Computed values

## TiCoAs (Pnma), H(i) center
r2SCAN meta-GGA results
E_b of one added H atom: -0.58 eV
volume occupied by a single inserted H atom: 2.1 Å³
net cell magnetic moment change ΔM for one added H atom: 0.00 Bohr magnetons

## Pb2Y4N3 (P-3m1)
r2SCAN meta-GGA results
theoretical bandgap: 0.00 eV

## Sr12Fe7WO28 (P4mm)
r2SCAN+U results
mass per unit volume: 5.62 g/cm³
formation energy ΔE_cp relative to the most competing phases: 8 meV/atom
N(E_F): 0.10 per eV per atom

## TaZn2Al (P4/mmm)
RPA on RPBE's orbitals, for r2SCAN's lowest face results
RPA surface energy: 2.00 J/m^2

## CsCa3O (Amm2)
r2SCAN meta-GGA results
magnetization M: 0.00 μB/atom

## Sr6Mg2Sb2Te5 (R-3m)
HSE06 hybrid DFT results
theoretical bandgap: 1.75 eV

## Ba4La2Cu4Ta2O17 (112) surface (P4/mmm)
r2SCAN meta-GGA results
remark: perhaps lowered by a distortion
E_surf: 1.09 J/m^2

## KBa12Sr3Ir8Ta8O48 (F-43m), neutral V(O) center
r2SCAN meta-GGA results
vacancy-induced change in total magnetic moment: 0.92 Bohr magnetons